Computed values

Q: What does HSE06+D3(BJ) give for Hf3Ti2Se9Te (space group P3m1) (-3% uniaxial strain along [11-20]) (remark: doubtful: the average over energy may be far from the value at the Fermi level itself, and can even change the other way)?
A: The DOS within ~0.4 eV of E$_{F}$ is 0.143 states/eV per atom.

Task: estimate the BLYP result for LaRuC2 (space group P41).
Answer: DOS within ~0.4 eV of E$_{F}$ 0.546 states/eV per atom

Q: What does DFT (PBEsol) give for TiV$_{3}$Mn$_{4}$ (space group C2/m, No. 12)?
A: The DOS within ~0.4 eV of E$_{F}$ is 0.586 states/eV per atom, the DOS spin polarization near E$_{F}$ is -9.33 %, the maximum local spin moment is 0.239 Bohr magnetons and the relative energy vs. Pmmm ordering is 0.551 meV atom⁻¹.

Task: estimate the DFT-LDA result for BeAu$_{2}$GeSe$_{4}$ (space group Ama2, No. 40).
Answer: DOS within ~0.4 eV of E$_{F}$ 0.402 states/eV per atom